DFT results

dissociation of adsorbed SiCl3N(CH3)2 into SiCl2N(CH3)2* and Cl* on Si-terminated TaSi2(10-12) was studied in RPBE//rev-vdW-DF2 (remark: the reactant is unbound in this method, so this means little), where its activation energy from the adsorbed reactant equals 0.96 eV. The recoil ejection of SiCl from the surface of H/Si(100)-(2×1) (1 H per dimer atom, then H → Cl at 5.1 nm⁻²) (whole SiCl group kicked along the outward surface normal, 3 Si–Si bonds to the surface, group's Si atom 1.93 Å below the topmost atom, 1.18 nm² cell, 0 K) was studied in HSE06 on r2SCAN geometries (remark: the same calculation in r2SCAN missed its lab check on differences between elements' cohesive energies), where its energy cost of removing a neutral SiCl group with both fragment and surface held rigid equals 6.30 eV. Within r2SCAN+rVV10, a Mo atom (in Cl3MoO; bonded to O and 3 Cl, and to Ni and Al of the surface) of reacted MoOCl4 (split into Cl3MoO (on Al and Ni) and Cl (on Al and Ni)) on pristine NiAl(110) (at a coverage of 1.08/nm²) (remark: other products may be lower) is found to have a bond distance R(Mo–O) of 1.78 angstrom, a minimum bond distance r_min(Mo–Cl) of 2.40 angstrom, a maximum Mo–Cl bond length of 2.52 angstrom, a molybdenum–nickel bond distance to the surface of 2.26 angstrom, a molybdenum–aluminum bond distance to the surface of 3.13 angstrom and a perpendicular height above the outermost heavy atom of the adsorbate-free substrate of 2.0 angstrom. Within HSE06 on r2SCAN geometries, an O atom (bonded to 1 In, 1 Ga and 1 Zn; 3.12 Å from the defect) at interstitial H (charge +1; as a hydroxyl; nearest metals Zn at 2.5 Å, In at 2.5 Å, Zn at 2.7 Å, In at 2.8 Å and Ga at 3.5 Å) in amorphous In-Ga-Zn-O (In:Ga:Zn = 3:1:2) (remark: such values missed their lab check; a learned potential made the glass; includes a lasting rearrangement of the glass; the sign means little, as η is near 1) is found to have a ¹⁷O quadrupole coupling constant (C_Q) of -4.43 MHz. a free-standing (111) film of 5 cation layers cut from monoclinic (P21/c) ZrO2 (with 4 HF taken up on each face per 49 Å² cell) was studied in PBEsol on r2SCAN+rVV10 geometries (remark: not checked against measurements; sensitive to the arrangement of H), where its size of the vacuum-level shift from one face to the other equals 0.00 eV. An H atom (of a hydroxyl; nearest O at 1.006 and 1.63 Å; its O has In at 2.13 Å (which has 5 O), In at 2.21 Å (5 O), In at 2.47 Å (6 O)) at an O vacancy holding two H (charge +2; as one H on metal and a hydroxyl; the missing O was bonded to 3 In; nearest metals In at 2.0 Å, In at 2.3 Å, In at 2.6 Å, In at 2.9 Å and In at 3.3 Å) in amorphous In-Ga-Zn-O (In:Ga:Zn = 5:1:6) was studied in HSE06 on r2SCAN geometries (remark: such values missed their lab check, which had only other elements; a learned potential made the glass), where its ²H NMR quadrupolar coupling parameter C_Q equals 0.180 MHz and its EFG asymmetry parameter η equals 0.06. CHCCHC/Ir(211) was studied in rev-vdW-DF2, where its Bader charge on the adsorbate (net) equals -0.70 e, its adsorption-induced work function shift Δφ for a surface area of 1.09 nm² per adsorbate equals -0.42 eV and its ω_max of the adsorbate (harmonic) equals 3029 cm-1. An O atom (neighbours Ga at 1.84 Å (which has 4 O), Ga at 1.88 Å (4 O), In at 2.24 Å (6 O); 3.07 Å from the defect) at an O vacancy holding one H (charge -1; as H on metal; the missing O was bonded to 1 In and 2 Zn; nearest metals Zn at 1.9 Å, In at 2.4 Å, Zn at 2.8 Å, Ga at 3.2 Å and Ga at 3.4 Å) in reduced-density amorphous InGaZnO4 (ρ = 5.24 g cm⁻³) was studied in HSE06 on r2SCAN geometries (remark: such values missed their lab check; a learned potential made the glass; metals trap two of the electrons, and in HSE06 such forms are almost never as stable as charge +1), where its ¹⁷O quadrupole coupling constant (C_Q) equals 4.57 MHz and its EFG asymmetry parameter η equals 0.89.